hexagonal Au₂Sr₂PAs(112̄0) surface in #187, 4.4 Å film; r2SCAN+SOC (remark: doubtful: it includes the strain energy of another functional's geometry); surface formation energy: 0.85 J m⁻²
tetragonal InPt₃La₂Ge₄ in #115; hybrid DFT (HSE06); mean density of states in a window of roughly ±0.4 eV centred on E_F: 0.275 states/eV per atom
trigonal Ru₂ScBa₃O₉ in #164, K dopant on a Ba site (K(Ba)) (site 1 of 2), 1 in 6; DFT (r2SCAN); mean density of states in a window of roughly ±0.4 eV centred on E_F: 0.447 states/eV per atom; M_tot per cell: 0.000 μB; highest spin magnetic moment among all atomic sites: 1.647 μB
MgZrNb2O8 in P2, neutral Nb vacancy (site 2 of 2), 48-atom cell, from the pure elements; MS0 (remark: doubtful: it includes the strain energy of another functional's geometry); defect formation enthalpy ΔH_f: 16.39 eV
tetragonal CuAu₅(110) surface in #123, 4.0 Å film; AM05; mean density of states in a window of roughly ±0.2 eV centred on E_F: 0.342 states/eV per atom
monoclinic CoBa₂Si₂O₇, neutral H at an interstitial site (Hᵢ), 24-atom cell; DFT (PBEsol); M_tot per cell: 5 μB; highest spin magnetic moment among all atomic sites: 2.355 μB
InGa2AlSb4 in P-42m; DFT (r2SCAN); lattice parameter a: 6.245 Å; cell length c: 6.260 Å
Sc2PBi in R3m; DFT (PBEsol); formation enthalpy: -1.10 eV/atom
orthorhombic YGe(100) surface in #62, 3.9 Å film; DFT (r2SCAN); surface formation energy: 1.66 J m⁻²
Y4C2Te in R-3m; DFT (PBEsol); mean density of states in a window of roughly ±0.2 eV centred on E_F: 0.623 states/eV per atom; C11: 127.3 GPa; C12: 34.60 GPa; C13: 36.35 GPa; C33: 118.3 GPa; C44: -7.25 GPa
monoclinic Ga₂CoMg in #14; TM (remark: doubtful: it includes the strain energy of another functional's geometry); formation enthalpy: -0.31 eV/atom
monoclinic AgFe₂S₃(010) surface in #14, 9.2 Å film; DFT (PBEsol) (remark: doubtful); calculated E_gap: 0.00 eV
Au2CuZn4 in R-3m, (0001) surface, 20.4 Å film; DFT (PBEsol); mean density of states in a window of roughly ±0.2 eV centred on E_F: 0.262 states/eV per atom
CaZnPtGe2 in I-4m2; PET-OMat-S (machine-learned potential); incompressibility: 76 GPa
Fe6Co, (11-20) film, about 10 Å thick ({321} on the underlying cubic axes), with Mn for the outermost Fe; DFT (PBEsol); net magnetic moment μ: 2.39 Bohr magnetons per atom
monoclinic PtTaS₂Se₂ in #8, nanosheet, 4 layers; DFT-LDA; calculated E_gap: 0.00 eV